first intermediate in the aqueous cleavage of the Si-Si bond of SiF3-Si(SiH3)3 (a cluster model of silicon) by OH⁻, 3 further explicit waters, etchant at 1 mol/L, associative path; at this point: adduct | ωB97M-V/SMD//B3LYP-D4 | Si–Si(leaving group) Wiberg bond index 0.82 | IAO net charge q(Si) of the central atom 1.70 e | IAO charge on the leaving Si -0.29 e | Wiberg bond order (WBO) of the new silicon–oxygen bond 0.71
intermediate in the aqueous oxidation of the Si-Si bond of Si(OSiH3)3-SiH3 (a cluster model of silicon under its native oxide) by peracetic acid, 3 further explicit waters, etchant at 1 mol/L, multistep oxidation; at this point: adduct | ωB97M-V/SMD//B3LYP-D4 | Si–Si(leaving group) Wiberg bond index 0.84 | IAO net charge q(Si) of the central atom 1.50 e | IAO charge on the leaving Si 0.30 e
the intermediate in the aqueous oxidation of the Si-Si bond of Si(SiH3)F2-SiH3 (a cluster model of silicon) by H2O2 with HF, 3 further explicit waters, etchant at 1 mol/L, its parts already together, multistep oxidation; at this point: adduct | ωB97M-V/SMD//B3LYP-D4 | Si–Si(leaving group) Wiberg bond index 0.90 | IAO net charge q(Si) of the central atom 1.15 e | IAO charge on the leaving Si 0.32 e | Wiberg bond order (WBO) of the new silicon–oxygen bond 0.43
intermediate in the aqueous oxidation of the Si-Si bond of Si(SiH3)F2-SiH3 (a cluster model of silicon) by H2O2 with HCl, 3 further explicit waters, etchant at 1 mol/L, its parts already together, multistep oxidation; at this point: adduct | ωB97M-V/SMD//B3LYP-D4 | Si–Si(leaving group) Wiberg bond index 0.90 | IAO net charge q(Si) of the central atom 1.15 e | IAO charge on the leaving Si 0.32 e | Wiberg bond order (WBO) of the new silicon–oxygen bond 0.45
intermediate in the aqueous oxidation of the Si-Si bond of Si(SiH3)(CH3)(OH)-SiH3 (a cluster model of silicon with carbon) by H2O2, 3 further explicit waters, etchant at 1 mol/L, multistep oxidation; at this point: adduct | ωB97M-V/SMD//B3LYP-D4 | Si–Si(leaving group) Wiberg bond index 0.85 | IAO net charge q(Si) of the central atom 1.05 e | IAO charge on the leaving Si 0.27 e
the second transition state in the aqueous cleavage of the Si-Si bond of SiH(NH2)2-SiH3 (a cluster model of silicon-rich nitride) by HF2⁻, 3 further explicit waters, etchant at 1 mol/L, associative path; at this point: Si-F forms | ωB97M-V/SMD//B3LYP-D4 | Si–Si(leaving group) Wiberg bond index 0.91 | IAO net charge q(Si) of the central atom 1.17 e | IAO charge on the leaving Si 0.32 e | Wiberg index for the partially formed Si-F bond 0.16
the first transition state in the aqueous oxidation of the Si-Si bond of Si(SiH3)2(OH)-SiH3 (a cluster model of silicon) by H2O2, 3 further explicit waters, etchant at 1 mol/L, multistep oxidation; at this point: Si-O forms and H transfer | ωB97M-V/SMD//B3LYP-D4 | Si–Si(leaving group) Wiberg bond index 0.82 | IAO net charge q(Si) of the central atom 0.64 e | IAO charge on the leaving Si 0.20 e | Wiberg index for the partially formed Si-O bond 0.32
the second transition state in the aqueous cleavage of the Si-Si bond of SiH2(OH)-SiH3 (a cluster model of silicon) by OH⁻, 3 further explicit waters, etchant at 1 mol/L, associative path; at this point: Si-Si breaks | ωB97M-V/SMD//B3LYP-D4 | Si–Si(leaving group) Wiberg bond index 0.42 | IAO net charge q(Si) of the central atom 1.22 e | IAO charge on the leaving Si -0.16 e
first intermediate in the aqueous cleavage of the Si-Si bond of SiH2(OH)-SiF3 (a cluster model of silicon) by HF2⁻, 3 further explicit waters, etchant at 1 mol/L, associative path; at this point: adduct | ωB97M-V/SMD//B3LYP-D4 | Si–Si(leaving group) Wiberg bond index 0.74 | IAO net charge q(Si) of the central atom 1.03 e | IAO charge on the leaving Si 1.44 e | Wiberg bond order (WBO) of the new silicon–fluorine bond 0.40
first transition state in the aqueous oxidation of the Si-Si bond of Si(OSiH3)(SiH3)(OH)-SiH3 (a cluster model of silicon with oxygen) by H2O2, 3 further explicit waters, etchant at 1 mol/L, multistep oxidation; at this point: Si-O forms and 3 H transfers | ωB97M-V/SMD//B3LYP-D4 | Si–Si(leaving group) Wiberg bond index 0.88 | IAO net charge q(Si) of the central atom 1.09 e | IAO charge on the leaving Si 0.29 e | Wiberg index for the partially formed Si-O bond 0.44
transition state in the aqueous cleavage of the Si-Si bond of SiH(SiH3)2-SiH3 (a cluster model of silicon) by HCl, 3 further explicit waters, etchant at 1 mol/L, its parts already together, direct path with no adduct; at this point: Si-Cl forms, Si-Si breaks and H transfer | ωB97M-V/SMD//B3LYP-D4 | Si–Si(leaving group) Wiberg bond index 0.18 | IAO net charge q(Si) of the central atom 0.36 e | IAO charge on the leaving Si -0.09 e | Wiberg index for the partially formed Si-Cl bond 0.69
second transition state in the aqueous oxidation of the Si-Si bond of Si(SiH3)F2-SiH3 (a cluster model of silicon) by H2SO5, 3 further explicit waters, etchant at 1 mol/L, its parts already together, multistep oxidation; at this point: Si-O forms, Si-Si breaks, O-O breaks and H transfer | ωB97M-V/SMD//B3LYP-D4 | Si–Si(leaving group) Wiberg bond index 0.76 | IAO net charge q(Si) of the central atom 1.23 e | IAO charge on the leaving Si 0.34 e
first intermediate in the aqueous cleavage of the Si-Si bond of Si(SiH3)(PH2)(OH)-SiH3 (a cluster model of silicon with phosphorus) by OH⁻, 3 further explicit waters, etchant at 1 mol/L, associative path; at this point: adduct | ωB97M-V/SMD//B3LYP-D4 | Si–Si(leaving group) Wiberg bond index 0.92 | IAO net charge q(Si) of the central atom 0.88 e | IAO charge on the leaving Si 0.30 e
first intermediate in the aqueous cleavage of the Si-Si bond of SiH2(SiH3)-SiH3 (a cluster model of silicon) by water (helped by ethylenediamine), 3 further explicit waters, etchant at 1 mol/L, associative path; at this point: adduct | ωB97M-V/SMD//B3LYP-D4 | Si–Si(leaving group) Wiberg bond index 0.96 | IAO net charge q(Si) of the central atom 0.41 e | IAO charge on the leaving Si 0.32 e | Wiberg bond order (WBO) of the new silicon–oxygen bond 0.36
first transition state in the aqueous oxidation of the Si-Si bond of SiH2(OH)-Si(SiH3)(GeH3)2 (a cluster model of SiGe) by H2O2, 3 further explicit waters, etchant at 1 mol/L, multistep oxidation; at this point: Si-O forms and 2 H transfers | ωB97M-V/SMD//B3LYP-D4 | Si–Si(leaving group) Wiberg bond index 0.88 | IAO net charge q(Si) of the central atom 0.92 e | IAO charge on the leaving Si -0.16 e | Wiberg index for the partially formed Si-O bond 0.43
second intermediate in the aqueous oxidation of the Si-Si bond of SiH2(OH)-Si(SiH3)3 (a cluster model of silicon) by H2O2, 3 further explicit waters, etchant at 1 mol/L, multistep oxidation; at this point: adduct | ωB97M-V/SMD//B3LYP-D4 | Si–Si(leaving group) Wiberg bond index 0.94 | IAO net charge q(Si) of the central atom 0.84 e | IAO charge on the leaving Si -0.21 e
intermediate in the aqueous cleavage of the Si-Si bond of SiH(SiH3)2-SiH3 (a cluster model of silicon) by HF2⁻, 3 further explicit waters, etchant at 1 mol/L, associative path; at this point: adduct | ωB97M-V/SMD//B3LYP-D4 | Si–Si(leaving group) Wiberg bond index 0.81 | IAO net charge q(Si) of the central atom 0.33 e | IAO charge on the leaving Si 0.19 e | Wiberg bond order (WBO) of the new silicon–fluorine bond 0.24
first transition state in the aqueous cleavage of the Si-Si bond of SiH2(OH)-Si(OH)3 (a cluster model of silicon) by F⁻, 3 further explicit waters, etchant at 1 mol/L, associative path; at this point: Si-F forms | ωB97M-V/SMD//B3LYP-D4 (remark: the vibrations don't confirm a saddle) | Si–Si(leaving group) Wiberg bond index 0.85 | IAO net charge q(Si) of the central atom 0.74 e | IAO charge on the leaving Si 1.53 e | Wiberg index for the partially formed Si-F bond 0.04
the first transition state in the aqueous oxidation of the Si-Si bond of Si(OH)-Si across the dimer of a nine-atom cage cut from Si(100) and capped with H (a cluster model of silicon) by peracetic acid, 3 further explicit waters, etchant at 1 mol/L, multistep oxidation; at this point: Si-O forms and H transfer | ωB97M-V/SMD//B3LYP-D4 | Si–Si(leaving group) Wiberg bond index 0.92 | IAO net charge q(Si) of the central atom 0.66 e | IAO charge on the leaving Si 0.01 e | Wiberg index for the partially formed Si-O bond 0.22
the first transition state in the aqueous cleavage of the Si-Si bond of SiF-Si under the dimer of a nine-atom cage cut from Si(100) and capped with H (a cluster model of silicon) by F⁻, 3 further explicit waters, etchant at 1 mol/L, associative path; at this point: Si-F forms | ωB97M-V/SMD//B3LYP-D4 | Si–Si(leaving group) Wiberg bond index 0.87 | IAO net charge q(Si) of the central atom 0.72 e | IAO charge on the leaving Si 0.12 e | Wiberg index for the partially formed Si-F bond 0.20
first intermediate in the aqueous cleavage of the Si-Si bond of Si(OH)3-SiH3 (a cluster model of silicon) by water (helped by ethylenediamine), 3 further explicit waters, etchant at 1 mol/L, associative path; at this point: adduct | ωB97M-V/SMD//B3LYP-D4 | Si–Si(leaving group) Wiberg bond index 0.84 | IAO net charge q(Si) of the central atom 1.54 e | IAO charge on the leaving Si 0.22 e
first intermediate in the aqueous cleavage of the Si-Si bond of Si(OH)-Si under the dimer of a nine-atom cage cut from Si(100) and capped with H (a cluster model of silicon) by HF, 3 further explicit waters, etchant at 1 mol/L, associative path; at this point: adduct | ωB97M-V/SMD//B3LYP-D4 | Si–Si(leaving group) Wiberg bond index 0.78 | IAO net charge q(Si) of the central atom 0.79 e | IAO charge on the leaving Si 0.02 e | Wiberg bond order (WBO) of the new silicon–fluorine bond 0.34
water-solvated SiH2(OH)-Si(SiH3)2GeH3, initial state, bond at the dash not yet attacked | ωB97M-V/SMD//B3LYP-D4 | Si–Si(leaving group) Wiberg bond index 0.94 | IAO net charge q(Si) of the central atom 0.91 e | IAO charge on the leaving Si -0.20 e | HOMO energy -9.408 eV | E_LUMO (possibly a diffuse state) 0.672 eV
first transition state in the aqueous cleavage of the Si-Si bond of Si(OH)3-SiH3 (a cluster model of silicon) by water, 1 further explicit water, in pure water, associative path; at this point: Si-O forms | ωB97M-V/SMD//B3LYP-D4 | Si–Si(leaving group) Wiberg bond index 0.85 | IAO net charge q(Si) of the central atom 1.55 e | IAO charge on the leaving Si 0.20 e | Wiberg index for the partially formed Si-O bond 0.23
the intermediate in the aqueous oxidation of the Si-Si bond of Si(SiH3)2(OH)-SiH3 (a cluster model of silicon) by peracetic acid, 3 further explicit waters, etchant at 1 mol/L, multistep oxidation; at this point: adduct | ωB97M-V/SMD//B3LYP-D4 | Si–Si(leaving group) Wiberg bond index 0.88 | IAO net charge q(Si) of the central atom 0.71 e | IAO charge on the leaving Si 0.31 e
second transition state in the aqueous cleavage of the Si-Si bond of Si(SiH3)(OH)F-SiH3 (a cluster model of silicon) by water, 3 further explicit waters, in pure water, associative path; at this point: Si-Si breaks and 3 H transfers | ωB97M-V/SMD//B3LYP-D4 | Si–Si(leaving group) Wiberg bond index 0.07 | IAO net charge q(Si) of the central atom 1.56 e | IAO charge on the leaving Si -0.29 e
water-solvated SiH2F-SiH3, initial state, bond at the dash not yet attacked | ωB97M-V/SMD//B3LYP-D4 | Si–Si(leaving group) Wiberg bond index 0.98 | IAO net charge q(Si) of the central atom 0.93 e | IAO charge on the leaving Si 0.37 e | HOMO energy -10.294 eV | E_LUMO (possibly a diffuse state) 0.876 eV
first intermediate in the aqueous cleavage of the Si-Si bond of Si(SiH3)2(OH)-SiH3 (a cluster model of silicon) by HF, 4 further explicit waters, etchant at 1 mol/L, associative path; at this point: adduct | ωB97M-V/SMD//B3LYP-D4 | Si–Si(leaving group) Wiberg bond index 0.95 | IAO net charge q(Si) of the central atom 0.60 e | IAO charge on the leaving Si 0.35 e | Wiberg bond order (WBO) of the new silicon–fluorine bond 0.35
first transition state in the aqueous cleavage of the Si-Si bond of SiH(SiH3)(OH)-SiH3 (a cluster model of silicon) by OH⁻, 3 further explicit waters, etchant at 1 mol/L, associative path; at this point: Si-O forms | ωB97M-V/SMD//B3LYP-D4 | Si–Si(leaving group) Wiberg bond index 0.95 | IAO net charge q(Si) of the central atom 0.73 e | IAO charge on the leaving Si 0.34 e | Wiberg index for the partially formed Si-O bond 0.17
second intermediate in the aqueous cleavage of the Si-Si bond of Si(OSiH3)3-SiH3 (a cluster model of silicon under its native oxide) by water, 3 further explicit waters, in pure water, associative path; at this point: adduct | ωB97M-V/SMD//B3LYP-D4 | Si–Si(leaving group) Wiberg bond index 0.82 | IAO net charge q(Si) of the central atom 1.56 e | IAO charge on the leaving Si 0.19 e
transition state in the aqueous oxidation of the Si-Si bond of SiH(SiH3)2-SiH3 (a cluster model of silicon) by H2O2 with H3O⁺, 3 further explicit waters, etchant at 1 mol/L, its parts already together, one-step oxidation; at this point: 2 Si-O bonds form, Si-Si breaks, O-O breaks and 2 H transfers | ωB97M-V/SMD//B3LYP-D4 | Si–Si(leaving group) Wiberg bond index 0.76 | IAO net charge q(Si) of the central atom 0.03 e | IAO charge on the leaving Si 0.55 e | Wiberg index for the partially formed Si-O bond 0.15
the second transition state in the aqueous oxidation of the Si-Si bond of SiH2(OH)-Si(SiH3)2GeH3 (a cluster model of SiGe) by H2O2, 3 further explicit waters, etchant at 1 mol/L, multistep oxidation; at this point: H transfer | ωB97M-V/SMD//B3LYP-D4 | Si–Si(leaving group) Wiberg bond index 0.83 | IAO net charge q(Si) of the central atom 0.95 e | IAO charge on the leaving Si -0.20 e